When AlAcLi2TeSe2S (P1) is calculated with DFT-PBEsol, the ε∞ (isotropic average) is 6.990 and the polarization-averaged long-wavelength refractive index is 2.644.
When ordered Mg0.5Cd0.5S0.5Se0.5 (R3m) is calculated with PET-MAD-S 1.6 (machine-learned potential), the lattice thermal conductivity at 300 K, averaged over x, y and z is 9.590 W/m·K, the κL (⊥ c, 300 K) is 10.65 W/m·K, the phonon thermal conductivity along the c-axis at 300 K is 7.475 W/m·K and the average κL at 300 K (isotopically pure) is 9.934 W/m·K.
When Ga4AlP2BiSb2 (Cm) is calculated with PET-MAD-S 1.6 (machine-learned potential), the G_VRH is 35.36 GPa, the E_VRH is 87.99 GPa, the maximum zone-centre vibrational frequency of the computational cell is 397.9 cm-1, the mixing energy relative to Ga4AlP2Sb3 and Ga4AlP2Bi3 in the Cm structure is 3.641 meV atom⁻¹, the polycrystalline Poisson's ratio ν (Hill average) is 0.244 and the vL (polycrystal) is 4.437 km s⁻¹.
When Ni3Mo2NbTi6 (Cmmm) is calculated with HISS, the D(E) averaged from about 0.4 eV below to about 0.4 eV above EF is 0.674 states/eV per atom.
We ran WC on Na2AlGaTe4 (I-42m) and found that its harmonic average of the effective mass of holes over crystal directions is 0.458 m_0, its G_VRH is 10.49 GPa, its E_VRH is 27.75 GPa, its single-crystal elastic constant C11 is 31.92 GPa and its single-crystal elastic constant C12 is 27.27 GPa.
When ordered LiCl0.5I0.5 (I-42d) (biaxially strained by +1.5% in the (001) plane) is calculated with vdW-DF3-opt1, the energy difference ΔE with respect to the unstrained lattice is 0.509 meV atom⁻¹ and the direction-averaged in-plane stress σip (positive for tension) is 0.230 GPa.
We ran rVV10 on PtZr2S3Se3 (P3m1) and found that its enthalpy of formation is -1.13 eV atom⁻¹.
When HgSrF4 (P4/mmm) is calculated with DFT-PBEsol, the maximum zone-centre vibrational frequency of the computational cell is 358.8 cm-1.